Q: What does r2SCAN on HSE06 geometries give for B on the Ga site paired with a Ga vacancy in zinc-blende gallium arsenide in F-43m (charge 0, spin 3/2, about Cs symmetry, nucleus: As with 4 Ga at 2.45 to 2.47 Å, 8.35 Å from the atom with the most spin) (remark: the ground state is unsure)?
A: The spin density integrated over the atom's Voronoi cell is 0.042 electrons.

Q: What does LAK on r2SCAN geometries give for an O atom (bonded to 1 In and 3 Zn; 3.39 Å from the defect) at an O vacancy with one H 3.7 Å away (charge -1; as H on metal; the missing O was bonded to 4 Zn; the metals nearest to the vacant site are Zn at 1.3 Å, Zn at 1.7 Å, Zn at 1.7 Å, Zn at 2.8 Å and In at 3.3 Å) in amorphous In-Zn mixed oxide with a molar In-to-Zn ratio of 1:3 (remark: such values missed their lab check; a learned potential made the glass; it may ionize in a larger cell; metals trap two of the electrons, and in HSE06 such forms are almost never as stable as charge +1; includes a lasting rearrangement of the glass)?
A: The ¹⁷O QCC (C_Q) is 1.31 MHz.